With HSE06, we obtain for tetragonal La₂FeAlO₆ (lanthanum iron aluminum oxide) (I4/m) (-1.5% biaxial strain in the (001) plane) (remark: not the ground state; doubtful: two programs disagree under PBEsol) a magnetic moment of 0.50 μB/atom.

Calculations on TiNb3Ru (R3m) with HSE06 yield an electronic density of states near the Fermi level (within about 0.4 eV) of 0.762 states/eV per atom, a highest zone-center phonon frequency of the computed cell of 265.9 1/cm and an enthalpy of mixing ΔH_mix from the R3̄m end members Ti₄Ru and Nb₄Ru of 56.43 meV atom⁻¹.